Calculated properties

formula, case, method, remark, result
wurtzite ZnO with 16.7% Mg on the cation sublattice, "stress-free, one quasi-random Zn40Mg8O48 cell, single domain", GGA-PBEsol, the same calculation in r2SCAN+rVV10 missed its lab check, "d33 12.9 pm/V; d31 -6.3 pm/V; d15 -12.7 pm/V; effective d33,f of a film clamped by its substrate, along c 6.38 pm/V"
perovskite BaTiO₃ with 5 Ti replaced by Zr in a supercell of 8 formula units, "one quasi-random cell, stress-free, space group Amm2, pseudocubic axes a ≤ b ≤ c", r2SCAN+rVV10, "this method missed its lab check; functionals give different space groups; the cell is polar, so this may be a frozen ferroelectric's response", "soft-mode frequency (E ∥ a) 113 cm⁻¹; frequency of the soft mode polarized along b 85 cm⁻¹; soft TO mode frequency for E ∥ c 85 cm⁻¹; fraction of the a-axis ionic permittivity due to the soft mode 0.65; proportion of the ionic dielectric response along b arising from the soft phonon 0.12; soft-mode fraction of the ionic dielectric tensor component ε_ion,cc 0.12"